{"formula": "baddeleyite-type HfO2", "case": "H–W defect pair (H_i–W_Hf), charge -1, spin 1, about C1 symmetry, nucleus: H with 1 W at 1.64 Å, part of the defect, 1.64 Å from the atom with the most spin", "xc": "r2SCAN on HSE06 geometries", "A_iso(¹H) [MHz]": -39.6, "T(¹H) (A∥ = A_iso + 2T) [MHz]": 10.4, "site spin magnetisation (Voronoi-cell integration) [electrons]": 0.076}
{"formula": "ordered Hf0.5Zr0.5O2", "sg": "Pc, no. 7", "case": "H–Al defect pair (H_i–Al_Zr), polar orthorhombic phase, Hf and Zr in alternate (001) planes, charge +1, spin 1/2, about C1 symmetry, nucleus: H with 1 O at 0.98 Å and 1 Hf at 2.46 Å, part of the defect, 3.36 Å from the atom with the most spin", "xc": "DD-PBE0 on HSE06 geometries", "remark": "a lower, rearranged state exists", "A_iso(¹H) [MHz]": 0.28, "T(¹H) (A∥ = A_iso + 2T) [MHz]": 1.80, "site spin magnetisation (Voronoi-cell integration) [electrons]": 0.001}
{"formula": "h-BN", "sg": "P63/mmc", "case": "Mg on B's site next to interstitial H, at the measured lattice, charge -1, spin 1/2, about Cs symmetry, nucleus: H with 1 N at 1.02 Å and 1 Mg at 2.07 Å, part of the defect, 4.12 Å from the atom with the most spin", "xc": "PBEsol on HSE06 geometries", "remark": "this charge is never the stable one", "A_iso(¹H) [MHz]": -1.57, "T(¹H) (A∥ = A_iso + 2T) [MHz]": 2.12, "site spin magnetisation (Voronoi-cell integration) [electrons]": 0.004}
{"formula": "A-type La2O3", "case": "H–Ge defect pair (H_i–Ge_La), charge +1, spin 1/2, about Cs symmetry, nucleus: H with 1 O at 0.98 Å and 4 La at 2.88 to 2.91 Å, part of the defect, 2.31 Å from the atom with the most spin", "xc": "PBEsol on HSE06 geometries", "remark": "this charge is never the stable one", "A_iso(¹H) [MHz]": 1.20, "T(¹H) (A∥ = A_iso + 2T) [MHz]": 9.94, "site spin magnetisation (Voronoi-cell integration) [electrons]": 0.096}